Formula; Space group; System; Functional; Calculated minimum direct energy gap [eV]; observed
V2S5 (vanadium(V) sulfide); Pmmn; external pressure of 1.5 GPa; r2SCAN; 0.795; -
AlB3N4; Imm2; external pressure of 3 GPa; rev-vdW-DF2; 2.589; -
Hf2ZrS3Se3; -; 2D slab; HSE06; 1.619; -
beryllium cadmium zinc telluride (BeCd4Zn3Te8); Pm; biaxial ε∥ = +1%, (100) plane; PBE0@PBE; 2.624; -
pyrochlore La2Ti2O7; Fd-3m; -; HSE06; 4.319; La2Ti2O7 (monoclinic perovskite, P21): band gap = 3.8 eV
ordered Ba0.5Ca0.5ZrO3; P4/mmm; -; PBEsol; 3.263; -
AlB5As6; Pm; -; HSE06@PBE; 1.395; -
zinc blende aluminum monophosphide; -; biaxial ε∥ = +1.6%, (110) plane; GLLB-SC; 4.225; unstrained AlP (zincblende, F-43m): smallest direct gap = 3.62 eV (300 K, excitonic gap, photoluminescence)
GeSb2SeTe3; -; sheet, +4% biaxial strain in its plane; HSE06@PBE; 1.086; -
HfZrTi2Se8; Pmm2; +1.8% shear strain between [100] and [010]; HSEsol; 0.653; -
ordered InTe0.5Se0.5; Cm; shear strain of +1.12% between the [001] and [010] directions; PBE0@PBE; 1.445; -
GaBO3 (gallium orthoborate); R-3c; in the InBO3 lattice; mBJ; 3.640; -
barium zirconium tin oxide (Ba3ZrSn2O9); P4/mmm; external pressure of 8 GPa; HSE06@PBE; 4.008; -
GaIn3O6; R3; -; PBE; 1.713; -
ordered In0.5Ga0.5AlO3; Cm; biaxial ε∥ = +4.5%, (010) plane; PBE; 2.276; -
indium gallium aluminum nitride (InGa4AlN6); Cm; -1% [100] uniaxial strain; HSE06@PBE; 2.992; -
spinel trisilicon tetranitride; -; biaxial ε∥ = -1.6%, (110) plane; HSE06@PBE; 4.571; unstrained Si3N4 (γ, spinel, Fd-3m): band gap = 5.05 eV
rock-salt InN; Fm-3m; -; HSE06; 1.827; InN (P63mc): band gap = 0.7 eV (300 K, direct)
3R-MoS2; R3m; +1.5% biaxial strain in the (0001) plane; PBE+D3(BJ); 1.607; -
Ca3AsF3; Pm-3m; -; PBEsol; 2.186; -
barium aluminum hafnium oxide (BaAl2HfO6); R32; external pressure of 12 GPa; HSE06@PBE; 5.147; -
HfGe4SiN8; C2/m; -0.75% [001] uniaxial strain; PBE; 1.053; -
HfZr3O8; I-42m; +1.5% biaxial strain in the (110) plane; PBEsol; 4.180; -
Mg6SSe5; P3m1; -; HSE06+D3(BJ); 3.624; -